Computed values

- AgIn5 [No. 140]: MS1 (remark: doubtful: it includes the strain energy of another functional's geometry) ΔH_f -0.01 eV atom⁻¹
- CsRbBa2P2 [No. 115]: PET-OMat-S (machine-learned potential) ΔH_f -0.56 eV atom⁻¹
- WAg3 [No. 221]: PBEsol ΔH_f 0.95 eV atom⁻¹
- CaHgZnSi2 [No. 119]: PBEsol ΔH_f -0.23 eV atom⁻¹
- CuPdSn2S6 [No. 8]: r²SCAN+rVV10 ΔH_f -0.40 eV atom⁻¹
- Pb4CdS2Se3 [No. 160]: PBEsol ΔH_f -0.52 eV atom⁻¹
- YScAl4 [Pmma]: LDA (remark: doubtful: it includes the strain energy of another functional's geometry) ΔH_f -0.54 eV atom⁻¹
- Ag2SiS2Se [No. 44]: PET-OMAD-S (machine-learned potential) ΔH_f -0.32 eV atom⁻¹